Calculated properties

We ran LAK on r2SCAN geometries on a Zn atom (bonded to 4 O; 3.41 Å from the defect) at an O vacancy (charge +2; the missing O was bonded to 1 Ga and 3 Zn; nearest metals Zn at 2.3 Å, Zn at 2.4 Å, Zn at 2.5 Å, Ga at 3.1 Å and Zn at 3.4 Å) in amorphous oxide of Ga and Zn in the atomic ratio 1:5 (remark: such values missed their lab check; a learned potential made the glass; includes a lasting rearrangement of the glass) and found that its quadrupole coupling C_Q of ⁶⁷Zn is 19.2 MHz.

When an O atom (bonded to 2 In and 1 Ga; 3.81 Å from the defect) at an O vacancy with one H 2.2 Å away (charge -1; as H on metal; the missing O was bonded to 1 Ga and 2 Zn; the metals nearest to the vacant site are Zn at 1.6 Å, Ga at 1.7 Å, Zn at 1.7 Å, Zn at 2.7 Å and Zn at 3.3 Å) in amorphous InGaZnO4 is calculated with LAK on r2SCAN geometries (remark: such values missed their lab check; a learned potential made the glass; it may ionize in a larger cell; metals trap two of the electrons, and in HSE06 such forms are almost never as stable as charge +1), the quadrupole coupling C_Q of ¹⁷O is 4.48 MHz.

When C on O's site next to F on O's site in HfO2 (Pca21) (charge +2, spin 1/2, on the O site with 3 Hf at a mean 2.10 Å and the O site with 3 Hf at a mean 2.10 Å, about C1 symmetry, nucleus: Hf with 6 O at 2.09 to 2.30 Å and 1 C at 2.23 Å, 2.23 Å from the atom with the most spin) is calculated with HSE06 hybrid DFT (remark: the electron may be partly the host's own; the isotropic part lacks core polarization), the principal ¹⁷⁷Hf hyperfine value (smallest in size) is 21.1 MHz, the principal ¹⁷⁷Hf hyperfine value (middle in size) is 21.9 MHz and the principal ¹⁷⁷Hf hyperfine value (largest in size) is 42.9 MHz.

When a Ga atom (neighbours O at 1.85, 1.87 and 1.88 Å; H at 1.64 Å; nearest metal Zn at 2.96 Å; 1.64 Å from the defect) at an O vacancy holding one H (charge +1; as H on metal; the missing O was bonded to 1 Ga and 3 Zn; nearest metals Ga at 1.8 Å, Zn at 2.0 Å, Zn at 2.3 Å, Zn at 3.1 Å and Ga at 3.4 Å) in amorphous oxide of Ga and Zn in the atomic ratio 1:2 is calculated with r2SCAN meta-GGA (remark: such values missed their lab check; a learned potential made the glass; includes a lasting rearrangement of the glass; the sign means little, as η is near 1), the quadrupole coupling C_Q of ⁷¹Ga is -9.6 MHz and the field-gradient asymmetry η is 0.98.

When the gas-phase silylation CuI + SiHCl3 → Cu(SiCl3) + HI is calculated with ωB97M-V//ωB97X-D3(BJ), the Eckart tunneling factor at the highest transition state (100 °C) is 1, the Eckart tunneling factor at the highest transition state (200 °C) is 1, the Eckart tunneling factor at the highest transition state (300 °C) is 1 and the Eckart tunneling factor at the highest transition state (400 °C) is 1.

We ran rev-vdW-DF2//r2SCAN+rVV10 on the reaction Zr* + 2 Zn(CH3)2(g) → [2 Zn in Zr's place]* + Zr(CH3)4(g) at a top Zr atom (originally bonded to 6 O) on bare (-111) surface of monoclinic ZrO2 (1.33 nm² slab cell) (remark: not checked against measurements) and found that its reaction energy of the conversion is 5.15 eV.

When a Si dangling bond (backed by three Si) with added SH near the interface of nitrided SiO2 on Si(001) (z = 1.4 Å into Si, with z = 0 at interface 1) is calculated with HSE06 hybrid DFT (remark: one site in one model; the site was built around H, so may be tight; a lower structure may be missing; its depth differs with its charge; not checked against measurements), the passivation reaction energy (negative if exothermic) exchanging atoms with orthorhombic S8 and H2 molecules (Fermi level at mid-gap of Si) is -1.56 eV and the passivation reaction energy (negative if exothermic) from H2S, releasing 1/2 H2 (Fermi level at mid-gap of Si) is -1.14 eV.

We ran HSE06 on r2SCAN geometries on an O atom (bonded to 2 In and 2 Zn; 2.67 Å from the defect) at an O vacancy (charge +2; the missing O was bonded to 2 In and 2 Zn; nearest metals Zn at 2.3 Å, In at 2.4 Å, In at 2.4 Å, Zn at 2.7 Å and In at 3.8 Å) in amorphous In-Zn oxide (In:Zn = 5:1) (remark: such values missed their lab check; a learned potential made the glass; the sign means little, as η is near 1) and found that its quadrupole coupling C_Q of ¹⁷O is -1.43 MHz.

We ran G0W0@ωB97X-D3(BJ)//ωB97X-D3(BJ) on gaseous GeMeBr2 (name: dibromo(methyl)germanium) (remark: not checked against measurements) and found that its binding energy of occupied level 7 (counted from the highest, with levels of like energy grouped) is 12.6 eV, its binding energy of occupied level 8 (counted from the highest, with levels of like energy grouped) is 12.6 eV, its binding energy of occupied level 9 (counted from the highest, with levels of like energy grouped) is 15.2 eV, its binding energy of occupied level 10 (counted from the highest, with levels of like energy grouped) is 16.5 eV, its binding energy of occupied level 11 (counted from the highest, with levels of like energy grouped) is 17.1 eV and its binding energy of occupied level 12 (counted from the highest, with levels of like energy grouped) is 23.2 eV.

When interstitial S in the subsurface of Si-terminated NbSi2(10-12) (S in its lowest-energy position at 2.15–4.3 Å depth, 1.0 atoms nm⁻²) is calculated with rev-vdW-DF2 (remark: this method missed its lab check on pure metals; metastable, as a structure with a displaced host atom lies over 1 eV lower), the absorption energy (S taken from gaseous H2S minus H2, negative if exothermic) is 3.71 eV and the energy relative to S on the surface is 5.93 eV.

We ran r2SCAN meta-GGA on a Bi-for-Si substitution (Bi_Si) in sinoite (disilicon dinitride oxide) (most favourable atomic arrangement for each defect charge) (remark: the supercell may bias an open shell's anisotropy; not checked against measurements) and found that its slope of the formation energy with tensile biaxial strain in the (001) plane (charge 0) is -233 meV/% and its slope of the formation energy with tensile strain under uniaxial stress along [100] (charge 0) is -145 meV/%.

We ran rev-vdW-DF2//r2SCAN+rVV10 on the etch step (*N)2ZrF2 + HF(g) → (*N)ZrF3 + *NH (HF breaking the Zr-N back bond; once the site has reacted with 1 HF; Zr in place of the reacting Si atom; the site also has a dative bond to *NH; the site also has a dative bond to *NH2) on β-Si3N4(0001) (NH2: 6.0 nm⁻², NH: 6.0 nm⁻²) (A_cell = 1.50 nm²) (remark: r2SCAN+rVV10 missed its lab check on barriers; a higher saddle may lie on the way; the saddle covers only a later part of the step; the saddle may be that of another motion) and found that its activation barrier (from the start of the path) is 0.36 eV, its transition-state energy (relative to the separated reactants) is -0.52 eV and its overall barrier (largest rise from any state to a later one) is 0.36 eV.

When the gas-phase protolysis AlH(CH3)F + HF → AlHF2 + CH4 is calculated with CCSD(T)//ωB97X-D3(BJ), the reaction enthalpy at 298 K is -185.8 kJ/mol.

When a freestanding 1.13-nm-thick (110)-oriented thin film of cobalt disilicide (Fm-3m, #225) (6 atomic layers thick, top surface covered by an ordered chlorine overlayer at 5 atoms nm⁻²) is calculated with r2SCAN meta-GGA, the relaxed interlayer spacing (layers 1 and 2 from the top) is 1.789 Å, the relaxed interlayer spacing (layers 2 and 3 from the top) is 1.886 Å and the relaxed interlayer spacing (layers 3 and 4 from the top) is 1.869 Å.

When an ordered monolayer of the amine C12H27N (R-NH2 → RNH2*, R = dodecyl) on bare Ni(111) (5.5 molecules per nm², 2 per cell) is calculated with BEEF-vdW on rev-vdW-DF2 geometries (remark: this kind of calculation missed its lab check; such changes were mostly too negative), the change in work function on coating is -3.34 eV.

We ran r2SCAN meta-GGA on the Mn–Mn solute pair (both atoms on Mo lattice sites) in molybdenum (Im-3m, #229) (108-site supercell, 3.11 Å apart on lattice sites 3.15 Å apart, 4 shared host neighbours, parallel moments) (remark: this method missed its lab check on indium's pairs in Cu and Ag; the functionals find different magnetic states; this functional magnetizes the host in some of these cells, perhaps spuriously) and found that its binding energy (positive if they attract) is -0.032 eV.

When an O atom (in C5H7O2; bonded to C, and to Rh of the surface) of the adsorbed product of the step Cu(acac)2 → Cu(acac)* + acac* on clean Rh(111) (1.01 nm⁻² coverage) is calculated with r2SCAN+rVV10 (remark: the product may have lower forms), the bond length O-C is 1.31 Å, the bond length O-Rh (to the surface) is 2.05 Å and the height above the adsorbate-free surface's top heavy atom is 2.1 Å.

We ran rev-vdW-DF2 on the band of the C-C stretch of CH2 bonded to C and Si (mixed with the C-C stretch of CH3 bonded to C; rock of CH3 bonded to C; the lower in wavenumber of 2 such; one mode per cell) at the reacting site after the step O-H* + Si(nPr)Cl3 → O-Si(nPr)Cl2* + HCl on hydroxylated α-Al2O3(0001), with 15.3 bridging OH per nm² (1.4 nm² cell) (remark: the product may have lower forms) and found that its mean length of the stretching bonds is 1.537 Å.

We ran r2SCAN ΔSCF on r2SCAN+rVV10 geometries on an Al atom (in CH3AlCl; bonded to C and Cl, and to 3 O of the surface) of the adsorbed product of the step O-H* + AlMe2Cl → O-AlMeCl* + CH4 on amorphous Ta2O5 surface with OH at an areal density of 4.7 nm⁻² (0.79 nm⁻² coverage) (remark: its lab check passed, but had no case like this; one small patch, and a learned potential made the glass; the surface is metastable, as it has a lower form; its calibration, in a metal, may not carry over; the product may have lower forms) and found that its core-level Al 2p3/2 binding energy (from the vacuum level of the adsorbate-free surface, calibrated to one measured line) is 78.50 eV.

We ran r2SCAN+rVV10 on the N interstitial (N_i) in Ge4Se3S (P-1, #2) (ordered phase of the alloy) and found that its Bader charge of the N atom (defect charge -1) is -1.59 e and its Bader charge of the N atom (defect charge -3) is -1.60 e.

We ran LC-ωPBE-D3(BJ)/SMD//B3LYP-D4 on peracetic acid (PAA) oxidation of the Si–Si bond of the Si model cluster Si(OH)3–SiF3 in aqueous solution (1 M etchant, +3 explicit H2O, multi-step oxidation) (remark: this method missed its lab check) and found that its Gibbs energy of the reactant complex relative to the separated reactants (25 °C) is 12.6 kJ/mol, its Gibbs energy of the first transition state relative to the separated reactants (Si-O forms and H transfer, 25 °C) is 25.4 kJ/mol, its Gibbs energy of the intermediate relative to the separated reactants (with the bond whole, 25 °C) is 13.0 kJ/mol, its Gibbs energy of the second transition state relative to the separated reactants (Si-O forms, Si-Si breaks, O-O breaks and H transfer, 25 °C) is 49.4 kJ/mol and its Gibbs energy of the product complex relative to the separated reactants (25 °C) is -566.6 kJ/mol.

When an antiparallel bilayer of CdI2-type ZnCl2 on PtS2 in AbC AcB stacking (sites lettered from the bottom, anions in capitals, strained to a common lattice) is calculated with DFT-LDA (remark: not checked against measurements), the valence band maximum relative to the vacuum above is -6.222 eV and the conduction band minimum relative to the vacuum above is -4.480 eV.

We ran rev-vdW-DF2 on breakdown of CH2OH already adsorbed on Al/Ru-terminated RuAl(110) into CH2* and OH* (remark: this method missed its lab check) and found that its activation barrier from the adsorbed reactant is 0.19 eV.

We ran DFT (PBEsol) on a single Mo adatom on Al(111) with 0.25 ML Ge substituted into the top layer (remark: the same calculation in r2SCAN+rVV10 missed its lab check on metal adatoms; the adatom is metastable, as it's lower once it enters or rearranges the surface; functionals disagree on its spin; the added element's arrangement is assumed) and found that its adsorption energy from the free atom (negative if bound) is -4.108 eV.

We ran DFT (PBEsol) on Gd-substituted BaZrO3 perovskite (2 Gd replacing Ba, 1 Ba vacancy, 8-f.u. cell) (lowest-energy ordering among those sampled, stress-free, SG Pmm2, pseudocubic lattice parameters ordered a ≤ b ≤ c) (remark: not checked against measurements; includes local shifts around the defects) and found that its mean polar displacement of Zr along a is 0.088 Å, its mean polar displacement of Zr along b is 0.000 Å and its mean polar displacement of Zr along c is 0.000 Å.

We ran DFT (PBEsol) on the F interstitial neighboring a vacancy on the Sc sublattice (F_i–V_Sc) in scandium trialuminide (Pm-3m, #221) (remark: not checked against measurements) and found that its formation energy relative to that of F's most stable site (extreme Al-rich limit, where a native defect costs no energy) is 0.00 eV, its formation energy relative to that of F's most stable site (extreme Sc-rich limit, where a native defect costs no energy) is 1.96 eV and its formation energy relative to that of F's most stable site (chemical potentials midway between their two extremes) is 0.37 eV.

We ran RPBE//r2SCAN+rVV10 on the etch step *TaOF + *F → TaOF2(g) (the Ta is an adatom, and takes F from the terrace) on Ta(110) with 0.8 F per nm² on its terrace (1.23 nm² cell) (remark: not checked against measurements; its electronic state is in doubt; the open-shell product is less sure; the product is barely a minimum) and found that its desorption energy of the gaseous product is 2.66 eV.

We ran HSE06 on r2SCAN geometries on interstitial Li at the Ga core of the 30° Shockley partial in GaP (F-43m) (Burgers vector 1/6⟨112⟩, line along ⟨110⟩, glide plane (111), core structure: glide set, with its core atoms paired along the line, one defect per 15.4 Å of line) (remark: the same calculation in r2SCAN missed its lab check in Si; includes the potential of a charged line, which depends on the cell) and found that its binding energy to the dislocation (positive if they attract, Fermi level 0.71 eV above the valence band) is 0.76 eV and its binding energy to the dislocation (positive if they attract, Fermi level 1.96 eV above the valence band) is 0.76 eV.

When an O atom (bonded to 3 Ga and 1 Zn; to 2 Ga and 1 Zn without the defect; 2.71 Å from the defect) at an O vacancy (charge 0; the missing O was bonded to 3 Ga; nearest metals Ga at 1.6 Å, Ga at 1.6 Å, Ga at 2.9 Å, Zn at 3.7 Å and Ga at 3.7 Å) in amorphous Ga-Zn oxide (Ga:Zn = 5:1) is calculated with HSE06 on r2SCAN geometries (remark: such values missed their lab check; a learned potential made the glass), the quadrupole coupling C_Q of ¹⁷O is -2.90 MHz.

We ran DFT (PBEsol) on IrTa (Pmma, #51) (remark: not checked against measurements; the phonons aren't converged; the lattice has imaginary phonons at 295 K in one or more functionals) and found that its electron-phonon coupling constant λ is 0.764, its transport electron-phonon coupling constant λ_tr (along a) is 0.842, its transport electron-phonon coupling constant λ_tr (along b) is 0.993, its transport electron-phonon coupling constant λ_tr (along c) is 0.672 and its logarithmic average phonon energy ω_log is 10.7 meV.

When the mean spectrum of 8 random O atoms in amorphous oxide of In and Ga in the atomic ratio 2:1 (quenched, defect-free, sample ID 7, 1 eV broadening applied, energy calibrant: measured ZnO peak) is calculated with r2SCAN with a full core hole (remark: not checked against measurements; a learned potential made the glass), the peak cross-section of the O K-edge absorption (1st of 2 peaks) is 1.01 Mb and the peak cross-section of the O K-edge absorption (2nd of 2 peaks) is 0.72 Mb.

When an O atom (bonded to 4 In; 3.48 Å from the defect) at interstitial H (charge -1; as a hydroxyl; nearest metals In at 2.4 Å, In at 2.6 Å, In at 2.6 Å, In at 2.9 Å and In at 2.9 Å) in amorphous In2O3 is calculated with LAK on r2SCAN geometries (remark: such values missed their lab check; a learned potential made the glass; it may ionize in a larger cell; metals trap two of the electrons, and in HSE06 such forms are almost never as stable as charge +1; includes a lasting rearrangement of the glass), the quadrupole coupling C_Q of ¹⁷O is 2.32 MHz.